DFT results

| compound | symmetry | functional | bulk modulus B0 [GPa] |
|---|---|---|---|
| Ag14As | C2/m | r2SCAN | 100 |